Simulation summary

Rb4Nb2Si8O23 [P-1] by r²SCAN → E$_{form}$ -2.92 eV atom⁻¹
TiMo [Cmmm] by r²SCAN → average Bader volume of Ti 11.8 Å³, average Bader volume of Mo 20.2 Å³
monoclinic PaS$_{6}$Tl$_{2}$Y$_{2}$ [C2/m] by r2SCAN+rVV10 shifted to the HSE06 gap → computed blueshift of the absorption onset from the bandgap 0.04 eV, photon energy at which the direct absorption coefficient reaches 10 μm⁻¹ 2.20 eV, direct-transition absorption coefficient α(589 nm) 1.9 per μm, ideal solar cell efficiency for a 0.5 μm thick absorber with direct absorption only 17.3 %
Ca3Te2Se [Immm] by r2SCAN+rVV10 → occupation n_5s per Te atom 1.8, occupied Te 5s band center relative to the valence band maximum -10.13 eV, occupation n_5p per Te atom 5.4, occupied Te 5p band center relative to the valence band maximum -1.67 eV, occupation n_4p per Se atom 5.4, occupied Se 4p band center relative to the valence band maximum -2.03 eV